Computed values

DFT-r2SCAN gives the bound I–vacancy pair, with the vacancy on the O site, in IrO2 (space group P4_2/mnm, no. 136) (I next to 4 Ir and 6 O) a ħω_min of the three I normal modes (frozen host) of 21 meV, a second-lowest of the three local vibrational mode energies of I (host atoms fixed) of 31 meV and a vibrational quantum hν of I in a rigid host (stiffest of three modes) of 40 meV.
DFT-r2SCAN predicts that migration of the I interstitial in Ni3Al (space group Pm-3m, no. 221) (at rest I takes a site of Al and pushes that atom out, at the highest saddle for diffusion in three dimensions, I next to 8 Ni and 4 Al, host Ni displaced off the lattice sites) (remark: run without spin, though r2SCAN would give the crystal moments) has a ħω_min of the three I normal modes (frozen host) of 20 meV, a second-lowest of the three local vibrational mode energies of I (host atoms fixed) of 21 meV and a vibrational quantum hν of I in a rigid host (stiffest of three modes) of 24 meV.